Calculated properties

Crystal	Case	Method	Remark	Quadrupole coupling C_Q of ¹⁷O [MHz]
InGaZnO4 in a low-density amorphous state at 4.75 g/cm³	O atom (bonded to 1 In, 1 Ga and 1 Zn at 1.81 to 2.14 Å), defect-free quenched configuration #8	LAK on r²SCAN geometries	such values missed their lab check; a learned potential made the glass	4.78